Calculated properties

2H-molybdenum disulfide (P63/mmc, No. 194), point defect O(i), in the growth that favours it most, with chemical potentials relative to the elements of -1.84 eV for O
functional: r2SCAN+rVV10 with HSE06 band edges
remark: a lower state may be missing; not checked against measurements
formation energy with Fermi level at valence band top (charge 0): 1.65 eV
formation energy with Fermi level in mid gap: 1.65 eV

CCCC* dissociation to 2 C2* on the Si termination of NbSi2(10-12)
functional: optB88-vdW//rev-vdW-DF2
remark: the same calculation in rev-vdW-DF2 missed its lab check
activation barrier from the adsorbed reactant: 1.33 eV

monoclinic HfO2(-111) hydroxylated to 2.3 bridged and 2.3 terminal OH groups/nm², C atom (in C6H15HfN2; bonded to 3 H and C; C-C 1.51 Å) of the adsorbed product of the step O-Hf(NEtMe)3* → O-Hf(NEtMe)(NMeCHMe)* + HNEtMe (earlier: Hf(NEtMe)4 binds at O-H and loses NEtMe as HNEtMe), coverage 0.76 per nm²
functional: HSE06 ΔSCF on r2SCAN+rVV10 geometries
remark: its lab check passed, but had no case like this; the product may have lower forms
core-level C 1s binding energy (from the vacuum level of the adsorbate-free surface, calibrated to one measured line): 289.61 eV

TiCl4 adsorbed on bare InP(110), coverage 0.68 per nm², intact
functional: r2SCAN+rVV10
shortest bond from adsorbate Cl to surface In: 2.67 Å
shortest bond from adsorbate Ti to surface P: 2.40 Å
largest change in Ti-Cl bond length on adsorption: 0.234 Å

PSG with a 1:8 P:Si atomic ratio (modeled as Si32P4O74), one NH3 molecule
functional: PBE0-D3(BJ) on r2SCAN+rVV10 geometries
remark: not checked against measurements; the glass is a bond-switching model; in some cells a lower path may be missing
barrier to permeation (highest point of the easiest path through the glass, relative to the free gas, median over 5 cells): 0.17 eV
barrier to diffusion (highest point of the easiest path through the glass, relative to the lowest site, median over 5 cells): 1.06 eV

ditantalum nitride (Ta2N) (P-3m1, No. 164), Mo randomly substituted for Ta, 12.1 per 100 lattice sites, or 18% of the Ta sites
functional: LDA on PBEsol geometries
remark: a cell changed shape, which a film might not allow
density of states at the Fermi level: 0.46 states/(eV atom)

Si(111):H with a single H on every topmost Si atom, Cl atom (in ClMoO2; bonded to Mo) of the adsorbed product of the step Si-H* + MoO2Cl2 → Si-MoO2Cl* + HCl, coverage 0.87 per nm²
functional: r2SCAN on r2SCAN+rVV10 geometries
remark: the product may have lower forms; less sure, as electrons probably drifted into a level that the hole pulls down
Bader charge of Cl (with the core hole, counting its charge): 0.10 e
adsorbate's gain of Bader electrons with the core hole (which overstates the charge transfer): 0.42

beta-ZrF4 (100), ligand transfer F* + BCl3 → Cl* + BFCl2, which hands Cl to a top Zr atom (originally bonded to 6 F; already with 2 Cl in place of as many F), 1.54 nm² cell
functional: RPBE//r2SCAN+rVV10
remark: r2SCAN+rVV10 missed its lab check on barriers
activation barrier (from the adsorbed state): 0.90 eV
transition-state energy (relative to the separated reactants): 1.41 eV
reverse barrier (from an intermediate): -0.10 eV

amorphous InGaZnO4 of low density (5.53 g/cm³), H atom (neighbours Zn at 1.76 Å (which has 3 O), In at 1.91 Å (4 O); nearest O at 2.64 and 2.75 Å) at an O vacancy holding two H (charge +2; as one H on metal and a hydroxyl; the missing O was bonded to 1 In, 1 Ga and 1 Zn; nearest metals Zn at 1.9 Å, In at 2.1 Å, Ga at 2.7 Å, Zn at 3.4 Å and Zn at 3.4 Å)
functional: r²SCAN
remark: such values missed their lab check, which had only other elements; a learned potential made the glass
quadrupole coupling C_Q of ²H: 0.051 MHz
field-gradient asymmetry η: 0.30

gaseous WHCl, name: chlorohydridotungsten
functional: ωB97M-V//ωB97X-D3(BJ)
W 5d share of the extra electron's orbital in the relaxed anion: 89 %
Cl 3p share of the extra electron's orbital in the relaxed anion: 9 %
root-mean-square radius of the extra electron's orbital in the relaxed anion: 1.5 Å

gallium nitride (GaN), N(i)-Al(Ga) complex, charge +1, spin 1, about Cs symmetry, nucleus: N with 1 N at 1.26 Å and 2 Ga at 1.96 Å, part of the defect and with the most spin
functional: r2SCAN on HSE06 geometries
quadrupole coupling eQVzz/h of ¹⁴N: 0.63 MHz
net spin on the atom (in its Voronoi cell): 0.800 electrons

pseudomorphic Ir overlayer on Rh(111)
functional: r2SCAN+rVV10
remark: this method missed its lab check on wetting; the slab's magnetism may be an artefact
energy per atom to add monolayer 1 from the unstrained bulk metal (negative if it wets): 0.06 eV
energy per atom to add monolayer 2 from the unstrained bulk metal: 0.03 eV
energy per atom to add monolayer 3 from the unstrained bulk metal: 0.00 eV
change in surface energy from the first monolayer, against the bulk metal: 0.15 J/m²
binding energy per atom of the first monolayer against free atoms (positive if bound): 7.52 eV
energy per atom to bury the first monolayer under the substrate's top layer: -0.08 eV

scission of surface-bound SiCl2CH2CHCH2 into surface-bound CH2CHCH2 and SiCl2 on the Ni/Si termination of NiSi(111)
functional: harmonic transition-state theory on RPBE//rev-vdW-DF2
remark: the saddle has no imaginary mode on a rigid slab
log10 of the forward rate constant in s⁻¹ (200 °C): -2.2
log10 of the forward rate constant in s⁻¹ (300 °C): 0.4
log10 of the forward rate constant in s⁻¹ (400 °C): 2.3
log10 of the backward rate constant in s⁻¹ (300 °C, per site at unit coverages): -4.3

polar orthorhombic (Pca21) Hf0.5Zr0.5O2 with Ca on 6.25% of the cation sites and compensating vacancies on 3.12% of the O sites, stress-free, one quasi-random Hf15Zr15Ca2O62 cell, lowest unconstrained path found for polarization reversal in 32 formula units
functional: HSE06 on r2SCAN+rVV10 geometries
computed band gap (at the transition state): 5.19 eV

monoclinic (P21/c) ZrO2 with S on 6.25% of the anion sites, stress-free, Zr32O60S4 cell
functional: HSE06
remark: not checked against measurements
shortest edge of the pseudocubic cell: 5.206 Å
middle edge of the pseudocubic cell: 5.251 Å
longest edge of the pseudocubic cell: 5.294 Å

rutile TiO2–SnO2 with (001) superlattice ordering, 3 and 3 cation planes in turn, stress-free
functional: HSE06 on r2SCAN+rVV10 geometries
remark: not checked against measurements
energy relative to 0.5 rutile TiO2 + 0.5 rutile SnO2: 79.6 meV per formula unit

the gas-phase reaction Si(SiCl3)(NMe2)3 → Si(NMe2)3 + SiCl3
functional: PBE0-D3(BJ)
bond dissociation enthalpy at 298 K: 339.3 kJ/mol
reaction entropy at 298 K and 1 bar: 197 J/(mol K)

an extra N atom in amorphous Ru50Ta50, mean over cells, most stable site half filled in equilibrium with ideal N2 gas
functional: RPBE on rescaled r2SCAN geometries
remark: not checked against measurements; a learned potential made the glass
log10 of the gas pressure in bar (25 °C): -39.0
log10 of the gas pressure in bar (100 °C): -29.3
log10 of the gas pressure in bar (400 °C): -12.3

exchange reaction MoF5(g) + BH3(g) → MoHF4(g) + BH2F(g)
functional: PBE0-D3(BJ)//ωB97X-D3(BJ)
remark: not checked against measurements
transition-state enthalpy at 298 K (relative to the separated reactants, doublet path, step 2 of 2): -56.2 kJ/mol

magnesium oxide (MgO), point defect N(i), charge -1, no free-carrier scattering, 1e20 defects/cm³
functional: HSE06 (partly with r2SCAN force constants) + T-matrix and Boltzmann transport
remark: the same calculation in r2SCAN missed its lab check on dopants that give free carriers; the defect's scattering is probably a little low
lattice thermal conductivity at 300 K (free paths limited by boundaries to 20 nm): 15.5 W/(m K)
lattice thermal conductivity at 300 K (free paths limited by boundaries to 100 nm): 23.6 W/(m K)
lattice thermal conductivity at 300 K (free paths limited by boundaries to 1000 nm): 31.6 W/(m K)

Ga(NMe2)3 adsorbed on bare β-Ga2O3(010), coverage 0.73 per nm², intact
functional: r2SCAN+rVV10
remark: the surface is metastable, as it has a lower form; at best metastable, as a reacted form is lower in r2SCAN+rVV10
shortest bond from adsorbate N to surface Ga: 1.98 Å
shortest bond from adsorbate Ga to surface O: 1.88 Å
largest change in Ga-N bond length on adsorption: 0.232 Å
largest change in C-N bond length on adsorption: 0.047 Å
largest change in C-H bond length on adsorption: 0.011 Å

elementary step H2O* + * → OH* + H* on CoSi2(111) with Si termination
functional: harmonic transition-state theory on optB88-vdW//rev-vdW-DF2
remark: the same calculation in rev-vdW-DF2 missed its lab check on barriers
log10 of the forward rate constant in s⁻¹ (200 °C): 9.7
log10 of the forward rate constant in s⁻¹ (300 °C): 10.1
log10 of the forward rate constant in s⁻¹ (400 °C): 10.4
log10 of the backward rate constant in s⁻¹ (300 °C, per site at unit coverages): 2.9
log10 of the reaction probability per collision from the gas (300 °C): -2.6

polar orthorhombic HfO2 (space group 29) with a cation-site Ce fraction of 6.25%, clamped to the polar phase's (111) plane at -3% biaxial strain, in its own lowest orientation, one quasi-random Hf30Ce2O64 cell
functional: LDA
remark: not checked against measurements
energy relative to the polar Pca21 film: -0.7 meV per formula unit

the gas-phase reaction CoCp(CO) + Si(NH2)4 → CoH(NHSi(NH2)3)Cp(CO), second reactant: a molecular model of an amino group; surface modeled: silicon nitride
functional: PW6B95-D3(BJ)//ωB97X-D3(BJ)
remark: not checked against measurements
activation enthalpy at 298 K (from separated reactants, singlet path): 101.1 kJ/mol

the gas-phase dissociation InMe(OSiH3)⁻ → InMe + SiH3O⁻
functional: ωB97M-V//ωB97X-D3(BJ)
remark: not checked against measurements
dissociation energy at 0 K: 1.60 eV

pair of neutral S and Sb atoms in vacuum, lowest electronic state found, relative to the separate atoms
functional: scalar-relativistic MP2
remark: not checked against measurements
interaction energy (0.4 Å apart): 2771.4 eV
interaction energy (0.45 Å apart): 2008.7 eV
interaction energy (0.5 Å apart): 1499.2 eV
interaction energy (0.6 Å apart): 890.4 eV
interaction energy (0.7 Å apart): 533.6 eV
interaction energy (0.8 Å apart): 324.3 eV

dissociative ionization of gaseous VOF into VF + O⁺ + 2 e⁻ by electron impact
functional: B2GP-PLYP-D3(BJ)//ωB97X-D3(BJ)
remark: not checked against measurements
thermochemical threshold energy at 0 K: 20.28 eV

clean (110)-oriented GaAs surface, N atom (bonded to 2 C, and to Ga of the surface) of intact adsorbed pyridine, coverage 0.74 per nm²
functional: PBEsol ΔSCF on r2SCAN+rVV10 geometries
remark: not checked against measurements; less sure, as electrons probably drifted into a level that the hole pulls down
core-level N 1s binding-energy shift (relative to N bonded to 2 C in gaseous pyridine): 0.11 eV

gas-phase reaction [InH2Et]2 → 2 InH2Et
functional: a collision-limit estimate on ωB97M-V//PBE0-D3(BJ)
remark: not checked against measurements
log10 of an upper bound on the high-pressure rate constant in s⁻¹ (200 °C): 8.7
log10 of an upper bound on the high-pressure rate constant in s⁻¹ (300 °C): 10.7
log10 of an upper bound on the high-pressure rate constant in s⁻¹ (400 °C): 12.0

TiF3(ads) → TiF2(ads) + F(ads) on TiSi2(111) (C54 phase, Si termination, Si precoverage 8.8 nm⁻²), 1.36 nm² cell
functional: rev-vdW-DF2
remark: this method missed its lab check on clean surfaces' barriers
activation barrier from the adsorbed reactant: 0.55 eV
reverse activation barrier from the separately adsorbed products: 0.67 eV
energy of the transition state less that on the clean surface, both relative to the gas: 0.10 eV

elementary step SiH3Cl* + * → SiH2Cl* + H* on Mo5Si3(110) with Si termination
functional: harmonic transition-state theory on r2SCAN+rVV10//rev-vdW-DF2
remark: the same calculation in rev-vdW-DF2 missed its lab check on barriers; the barrier may be too low, as DFT didn't follow the whole path; it probably has a faster way to split
log10 of the forward rate constant in s⁻¹ (200 °C): 12.7
log10 of the forward rate constant in s⁻¹ (300 °C): 12.7
log10 of the forward rate constant in s⁻¹ (400 °C): 12.7
log10 of the backward rate constant in s⁻¹ (300 °C, per site at unit coverages): 6.4
log10 of the reaction probability per collision from the gas (300 °C): 0.0

electron-induced heterolysis Sn(SH)3 → Sn(SH)2⁺ + SH⁻ in the gas phase
functional: ωB97M-V//ωB97X-D3(BJ)
remark: not checked against measurements
thermochemical threshold energy at 0 K: 7.80 eV